Simulation summary

Calculations on the band of the wag of SiH2 bonded to two Si (mixed with the twist of SiH2 bonded to two Si; one mode per cell) at the reacting site after the step Si2H6(g) → Si2H5* + H* (at the two atoms of one dimer (bare Si and bare Si)) on bare silicon (001) surface with a 2×1 reconstruction (cell area 2.4 nm²) with GGA-PBEsol (remark: the product may have lower forms) yield a harmonic wavenumber of 606 cm-1.